Within r2SCAN+rVV10, cubic antiperovskite Ba3SnN is found to have a largest atom-resolved magnetic moment of 0.34 Bohr magnetons, a magnetic polarization J of 0.00 T, an absolute spin polarisation at the Fermi level of 0.0 % and an energy gain of the FM state over the most stable alternative spin configuration of -3 meV per magnetic atom. K3Cr4F12 in R-3 was studied in r2SCAN+U+rVV10, where its largest atom-resolved magnetic moment equals 3.09 Bohr magnetons, its magnetic polarization J equals 0.65 T and its energy gain of the FM state over the most stable alternative spin configuration equals 12.8 meV per magnetic atom. Within r2SCAN, Cr3TiTe6 in P-31c is found to have a largest atom-resolved magnetic moment of 3.26 Bohr magnetons, a magnetic polarization J of 0.45 T, an absolute spin polarisation at the Fermi level of 92 % and an energy gain of the FM state over the most stable alternative spin configuration of 54 meV per magnetic atom. α-Gd2S3 was studied in HSE06, where its largest atom-resolved magnetic moment equals 7.00 Bohr magnetons, its magnetic polarization J equals 0.00 T and its energy gain of the FM state over the most stable alternative spin configuration equals -1 meV per magnetic atom.